## Mo0.762W0.238S2 (P63/mmc), configurationally random alloy
r2SCAN+rVV10 results
mean nearest neighbour distances (W–S): 2.40 Å
mean nearest neighbour distances (Mo–S): 2.40 Å

## ZnAl0.25V1.75O4 (I41/a), configurationally random alloy
r2SCAN+U results
mean nearest neighbour distances (V–O): 2.02 Å
mean nearest neighbour distances (Al–O): 1.92 Å

## Te0.167Si2.833N4 (P63/m), configurationally random alloy
DFT-r2SCAN results
mean nearest neighbour distances (Si–N): 1.74 Å
mean nearest neighbour distances (Te–N): 2.08 Å

## Ti3TeSe3 (C2/m), configurationally random alloy
r2SCAN+rVV10 results
mean nearest neighbour distances (Ti–Te): 2.79 Å
mean nearest neighbour distances (Ti–Se): 2.64 Å

## Cu2Cd0.625Zn0.375GeS4 (Pmn21), configurationally random alloy
DFT-r2SCAN results
mean nearest neighbour distances (Cd–S): 2.54 Å
mean nearest neighbour distances (Zn–S): 2.37 Å

## Rh0.062In0.938N (P63mc), configurationally random alloy
DFT-r2SCAN results
mean nearest neighbour distances (In–N): 2.17 Å
mean nearest neighbour distances (Rh–N): 2.03 Å

## Au3In0.5Sc0.5 (Pmmn), configurationally random alloy
DFT-r2SCAN results
mean nearest neighbour distances (Au–In): 2.96 Å
mean nearest neighbour distances (Au–Sc): 2.93 Å

## Rh0.083Sb1.917Te3 (R-3m), configurationally random alloy
r2SCAN+rVV10 results
mean nearest neighbour distances (Sb–Te): 3.08 Å
mean nearest neighbour distances (Rh–Te): 2.72 Å

## CaMg0.5Fe0.5Si2O6 (C2/c), configurationally random alloy
r2SCAN+U results
mean nearest neighbour distances (Fe–O): 2.13 Å
mean nearest neighbour distances (Mg–O): 2.08 Å

## Pb0.933Ru0.067Te (Fm-3m), random alloy
r2SCAN+rVV10 results
mean nearest neighbour distances (Pb–Te): 3.25 Å
mean nearest neighbour distances (Ru–Te): 2.77 Å

## Pt3In0.5Zr0.5 (Pm-3m), random alloy
DFT-r2SCAN results
mean nearest neighbour distances (Pt–In): 2.85 Å
mean nearest neighbour distances (Pt–Zr): 2.83 Å

## Y0.625Gd0.375AlO3 (Pnma), configurationally random alloy
DFT-r2SCAN results
mean nearest neighbour distances (Gd–O): 2.44 Å
mean nearest neighbour distances (Y–O): 2.41 Å